According to r²SCAN+rVV10, a C atom (bonded to 3 H and N; one of 6 alike) of intact adsorbed SiH(NMe2)3 on p(2×2) asymmetric-dimer reconstruction of clean Si(100) (at a coverage of 0.85/nm²) (remark: at best metastable, as a reacted form is lower) has a distance from C to its nearest bonded H neighbour of 1.09 Å, a distance from C to its farthest bonded H neighbor of 1.10 Å, a C–N bond length of 1.46 Å and a height above the topmost non-hydrogen atom of the adsorbate-free surface of 4.8 Å.
At the HSE06 level, an N vacancy near the interface of pseudomorphic Al0.25Ga0.75N on GaN(0001) (3.5 Å into the Al0.25Ga0.75N from interface 1, the Ga face, (0001), of GaN against Al0.25Ga0.75N, at a site bonded to 1 Al + 3 Ga) (remark: one site in one model; a metastable level; this method missed its lab check) shows a position of the vertical +2 → +1 level above the top of the valence band of GaN of 1.50 eV, a Franck-Condon relaxation energy in charge state +1 after the vertical transition from +2 of 1.00 eV and a ΔQ between the relaxed geometries of charge states +2 and +1 of 3.4 amu^½ Å.
At the r2SCAN level, a Ge dangling bond with two Ge and one Si back-bond near the SiO2/Si0.25Ge0.75(001) interface, the Si0.25Ge0.75 relaxed (0.5 angstroms inside the Si0.25Ge0.75 from interface 2) (remark: one site in one model; the same calculation in HSE06 failed its lab check on Si and SiC) shows an effective correlation energy U (negative for negative-U behavior), charge state 0 of 0.68 eV.
At the r²SCAN+rVV10 level, one H2 molecule on free-standing monolayer 1H-MoS2 with one S vacancy in the upper face (remark: r2SCAN+rVV10 missed its lab check on the few such cases measured; one such state, which may not be the lowest) shows an energy relative to the free gas (dissociated and chemisorbed) of -0.262 eV.
According to RPBE, interstitial O segregated to the tetragonal WSi2(110)/TiN(111) interface with Ti termination of the TiN (0.71 nm² of interface per solute atom, surface cell ratio 4:9, relative rotation 0.2°, residual TiN strain 1.2% / 0.4%) (remark: the same calculation in r2SCAN missed its lab check; an idealized interface, with no sites tried inside the TiN; the conductor would break within itself first) has an effect of solute on work of separation, per solute atom, Rice-Wang (positive = cohesion-enhancing, negative = embrittling), WSi2-side fracture surface carrying the solute of -1.11 eV.
According to r2SCAN, a vacancy of Al in θ-Al2O3 (C2/m) (in its lowest form at each charge) (remark: the supercell may bias an open shell's anisotropy; not checked against measurements) has a gradient of formation energy against tensile biaxial strain, (001) plane, charge -1, p-type limit (E_F at VBM) of 172 meV/% and a strain derivative of the defect formation energy under uniaxial tension along [100], charge state -1, Fermi level at the VBM of 9 meV/%.
According to rev-vdW-DF2//r²SCAN+rVV10, AlMe2Cl adsorbed on bare zinc-blende ZnS(110) (0.82 intact molecules per nm²) (remark: the same calculation in r2SCAN+rVV10 missed its lab check; counts from the monomer, though the vapour can be largely dimers) has a ΔE_ads (negative means binding) of -1.37 eV.
At the PBEsol on HSE06 geometries level, an oxygen–silicon divacancy (Vac_O–Vac_Si) in sinoite (disilicon dinitride oxide) (charge 0, spin 1, about C1 symmetry, nucleus: Si with 1 O at 1.62 Å and 3 N at 1.70 to 1.74 Å, 3.4 Å from the atom with the most spin) (remark: the ground state is unsure; the isotropic part lacks core polarization) shows an A_iso(²⁹Si) of 14.0 MHz and a ²⁹Si anisotropic hyperfine parameter b (with A∥ = a + 2b) of -0.73 MHz.